1. PbHgTe2 [R3m], sheet, 3 layers: SCAN (remark: doubtful) ionization potential 5.13 eV
2. Al<sub>5</sub>P<sub>3</sub>Sb<sub>2</sub> [Cm]: PBE (remark: doubtful) electron effective mass 0.37 m_e
3. Ga5PAs2Sb2 [R3m]: PET-OMat-S (machine-learned potential) min. optical phonon freq. at Γ (imag. as negative) 34.90 1/cm
4. Heusler MnNi<sub>2</sub>Sb (110) [Fm-3m], 8.4 Å slab: RPBE workfunction 3.98 eV
5. MgCuClBr3 [Cm], sheet, 2 layers: PBE+D3(BJ) (remark: doubtful) workfunction 6.49 eV
6. Al<sub>3</sub>GaP<sub>4</sub> [P6<sub>3</sub>mc]: HSE06@PBE calculated band gap 2.19 eV
7. YAgSi [P-62m]: PBE (remark: doubtful: the average over energy may be far from the value at the Fermi level itself, and can even change the other way) average DOS within approximately ±0.4 eV of the Fermi level 0.204 states/eV per atom
8. LiAuO (100) [I4/mmm], 13.8 Å slab: rev-vdW-DF2 (remark: doubtful: it includes the strain energy of another functional's geometry) surface energy σ 1.80 J m-2
9. rock-salt NaBr (110), 12.5 Å slab: HSE06@PBE calculated lowest direct band-gap energy E<sub>dir</sub> 4.804 eV [expt.: bulk NaBr (rock-salt, Fm-3m): band gap = 7.5 eV (approximate)]
10. In<sub>3</sub>GaScAlN<sub>6</sub> [Cm]: PBEsol density 5.768 g/cm³, average distance from each atom to its closest neighbor 2.001 Å, unit-cell edge length a 17.76 Å, lattice constant b 3.385 Å, cell length c 5.461 Å, β angle of the conventional unit cell 90.21 degrees
11. Ga<sub>3</sub>Se<sub>2</sub>S [Cm], sheet, layer number N = 1: LDA (remark: doubtful: it includes the strain energy of another functional's geometry) formation enthalpy -0.59 eV/atom
12. TaNbTe<sub>8</sub> [P422]: PBE formation enthalpy -0.29 eV/atom
13. NiAl [Cmmm], Mn on the Ni site, +1.6% equibiaxial strain parallel to (110), Mn doping level 6.25%: PBEsol average DOS within approximately ±0.4 eV of the Fermi level 0.479 states/eV per atom
14. Al3As2Sb [Imm2]: PBEsol unit-cell edge length a 4.134 Å, lattice constant b 12.39 Å, cell length c 5.835 Å
15. CoFe (001) [Imma], 12.1 Å slab: MEAM (force field) surface energy σ 2.45 J m-2
16. cubic BAs (110) [F-43m], 10.2 Å slab: LDA ionization potential 5.33 eV